Calculated properties

DFT (r2SCAN) gives an O atom (bonded to 1 In, 1 Ga and 1 Zn; 3.20 Å from the defect) at interstitial H (charge -1; as H on metal; nearest metals Zn at 1.7 Å, In at 1.9 Å, Zn at 2.6 Å, Zn at 3.4 Å and Ga at 3.4 Å) in a-InGaZnO4 (remark: such values missed their lab check; a learned potential made the glass; usually not the lowest form at this charge) an oxygen-17 quadrupolar coupling C_Q of 5.94 MHz and an EFG tensor asymmetry of 0.47.